DFT (PBE) predicts that Mn3CrS3Cl3 (C2/m) has a net spin moment of 0.00 μB per atom.